First-principles data

[r2SCAN] CeIr2Sn2 (No. 129): electrons per atom (filled shells, Ce 5d) = 2.0, band centre from the Fermi level (filled shells, Ce 5d) = -2.49 eV, electrons per atom (filled shells, Ce 4f) = 1.2, band centre from the Fermi level (filled shells, Ce 4f) = -0.40 eV, electrons per atom (filled shells, Ir 5d) = 8.2, band centre from the Fermi level (filled shells, Ir 5d) = -2.62 eV
[r2SCAN+U] ZnCrTi(PO4)3 (No. 161): electrons per atom (filled shells, P 3p) = 1.0, band centre from the valence band top (filled shells, P 3p) = -6.06 eV, electrons per atom (filled shells, O 2p) = 5.0, band centre from the valence band top (filled shells, O 2p) = -3.85 eV
[r2SCAN] LaYInSn (No. 38): electrons per atom (filled shells, In 5s) = 1.1, band centre from the Fermi level (filled shells, In 5s) = -5.46 eV, electrons per atom (filled shells, In 5p) = 2.2, band centre from the Fermi level (filled shells, In 5p) = -1.80 eV, electrons per atom (filled shells, Sn 5s) = 1.3, band centre from the Fermi level (filled shells, Sn 5s) = -7.45 eV
[r2SCAN] PdSi4P4 (No. 1): electrons per atom (filled shells, Pd 4d) = 9.1, band centre from the Fermi level (filled shells, Pd 4d) = -4.45 eV, electrons per atom (filled shells, Si 3p) = 2.5, electrons per atom (filled shells, P 3p) = 3.6, band centre from the Fermi level (filled shells, P 3p) = -4.91 eV
[r2SCAN+rVV10] YbBiBr6 (No. 146): electrons per atom (filled shells, Br 4p) = 5.3, band centre from the valence band top (filled shells, Br 4p) = -1.48 eV
[r2SCAN+rVV10] ZnInBi (F-43m): electrons per atom (filled shells, Zn 3d) = 10, band centre from the Fermi level (filled shells, Zn 3d) = -7.87 eV, electrons per atom (filled shells, In 5s) = 1.7, band centre from the Fermi level (filled shells, In 5s) = -4.81 eV, electrons per atom (filled shells, In 5p) = 2.0, electrons per atom (filled shells, Bi 6s) = 1.8
[r2SCAN] Zr2InAl2 (P4/mbm): electrons per atom (filled shells, Al 3p) = 2.3, band centre from the Fermi level (filled shells, Al 3p) = -3.04 eV
[r2SCAN] cubic PMW: electrons per atom (filled shells, Pb 6s) = 1.9, band centre from the valence band top (filled shells, Pb 6s) = -5.74 eV, electrons per atom (filled shells, Pb 6p) = 0.8, band centre from the valence band top (filled shells, Pb 6p) = -3.29 eV, electrons per atom (filled shells, W 5d) = 3.0, band centre from the valence band top (filled shells, W 5d) = -4.47 eV
[r2SCAN] Ag5AuSe4 (No. 12): electrons per atom (filled shells, Ag 4d) = 9.8, band centre from the Fermi level (filled shells, Ag 4d) = -4.27 eV, electrons per atom (filled shells, Au 5d) = 9.4, band centre from the Fermi level (filled shells, Au 5d) = -4.90 eV, electrons per atom (filled shells, Se 4p) = 4.7, band centre from the Fermi level (filled shells, Se 4p) = -3.37 eV
[r2SCAN+rVV10] Na2PaSb2Se6 (C2/m): electrons per atom (filled shells, Pa 6d) = 2.4, electrons per atom (filled shells, Pa 5f) = 1.8, band centre from the valence band top (filled shells, Pa 5f) = -0.98 eV, electrons per atom (filled shells, Sb 5s) = 1.9, band centre from the valence band top (filled shells, Sb 5s) = -8.94 eV, electrons per atom (filled shells, Sb 5p) = 2.3
[r2SCAN+rVV10] Ag2AuSnTe4 (No. 121): electrons per atom (filled shells, Ag 4d) = 9.8, band centre from the Fermi level (filled shells, Ag 4d) = -4.17 eV, electrons per atom (filled shells, Au 5d) = 9.7, band centre from the Fermi level (filled shells, Au 5d) = -3.97 eV, electrons per atom (filled shells, Sn 5s) = 1.4, band centre from the Fermi level (filled shells, Sn 5s) = -7.97 eV
[r2SCAN] Co3Rh (No. 25): electrons per atom (filled shells, Co 3d) = 7.7, band centre from the Fermi level (filled shells, Co 3d) = -2.82 eV, electrons per atom (filled shells, Rh 4d) = 8.4, band centre from the Fermi level (filled shells, Rh 4d) = -3.16 eV
[r2SCAN+rVV10] Ni2CoSe6 (C2/m): electrons per atom (filled shells, Ni 3d) = 8.6, band centre from the Fermi level (filled shells, Ni 3d) = -2.78 eV, electrons per atom (filled shells, Co 3d) = 7.7, band centre from the Fermi level (filled shells, Co 3d) = -1.73 eV, electrons per atom (filled shells, Se 4p) = 4.3, band centre from the Fermi level (filled shells, Se 4p) = -3.54 eV
[r2SCAN] WSb2O6 (No. 2): electrons per atom (filled shells, W 5d) = 3.1, band centre from the valence band top (filled shells, W 5d) = -5.02 eV, electrons per atom (filled shells, Sb 5s) = 1.6, band centre from the valence band top (filled shells, Sb 5s) = -5.81 eV, electrons per atom (filled shells, Sb 5p) = 1.5, band centre from the valence band top (filled shells, Sb 5p) = -3.53 eV
[r2SCAN+rVV10] Ag6BiCl12 (No. 148): electrons per atom (filled shells, Ag 4d) = 9.7, band centre from the Fermi level (filled shells, Ag 4d) = -2.68 eV, electrons per atom (filled shells, Bi 6s) = 2.0, band centre from the Fermi level (filled shells, Bi 6s) = -9.62 eV, electrons per atom (filled shells, Bi 6p) = 1.9, electrons per atom (filled shells, Cl 3p) = 5.5
[r2SCAN+U] Sr2CeMnO6 (P21/c): electrons per atom (filled shells, Ce 5d) = 1.6, band centre from the valence band top (filled shells, Ce 5d) = -2.50 eV, electrons per atom (filled shells, Ce 4f) = 0.9, band centre from the valence band top (filled shells, Ce 4f) = -1.16 eV, electrons per atom (filled shells, Mn 3d) = 4.7, band centre from the valence band top (filled shells, Mn 3d) = -3.35 eV